formula & case & theory & remark & removal energy (at the easiest site found, with any ligands taken from the surface) [eV] \\
\hline
initially clean Si(111)-(2×2) adatom–rest-atom surface after adsorption of 15.6 H atoms per nm² & removal of one surface atom as SiH3(g), surface unit cell of 1.53 nm² & r2SCAN+rVV10 & not checked against measurements; a rebuilt layer, which a real surface needn't reach; an upper bound & 2.80 \\